Formula, Symmetry, Case, Functional, Result
Al₂SnTe, "I-42d, #122", -, r2SCAN+rVV10, density 4.15 g/cc; signed distance to the hull of all other phases (positive above) 84 meV atom⁻¹; E_coh per atom 3.49 eV atom⁻¹
NbCoRu (121), "Imma, #74", -, r2SCAN, specific surface energy 2.54 J/m2
Ag₂MoO₄, "Fd-3m, #227", -, HSE06, "electron complexity factor (HSE06) 0.9; effective mass m* of electrons along the axis of smallest mass from the HSE06 hybrid functional 1.07 m_e; m_e* (HSE06, heaviest direction) 1.07 m_e; minimum same-k energy spacing from the lowest conduction band to the next near the conduction band minimum in HSE06 0.73 eV; assured electron complexity factor (HSE06) 0.9; assured electron density-of-states effective mass (HSE06) 1.00 m_e"
K₃SeI (101), "Pnma, #62", -, r2SCAN+rVV10, specific surface energy 0.24 J/m2
RbAgSn₃, "I4mm, #107", element: Sn, r2SCAN+rVV10, maximum isomer shift difference Δδ between ¹¹⁹Sn sites 0.25 mm/s; ΔE_Q(¹¹⁹Sn) 1.18 mm/s
Ta₂Mo₅ (11-20), "R-3m, #166", -, r2SCAN, work function Φ 4.58 eV
Cd₃Te₂Se, "Cc, #9", -, HSE06+D3, average volume per atom 31.4 Å^3/atom
Li₂SnSiS₄, "I-42m, #121", -, HSE06+D3, magnetization M 0.00 Bohr magnetons per atom
ZrIn₃ (114), "I4/mmm, #139", -, RPBE, energy of nitrogen adsorption with the revised Perdew–Burke–Ernzerhof (RPBE) functional -0.17 eV
Mg₇HgZn₅₆O₆₄, "Cm, #8", -, HSE06, calculated electronic band gap 2.64 eV
La3Pd4Zn4, Immm, -, r2SCAN, modulus of elasticity in shear 19 GPa; tensile modulus 54 GPa
Sr3Zn4Ge4, Immm, (013) surface, r2SCAN+rVV10, work function Φ 3.09 eV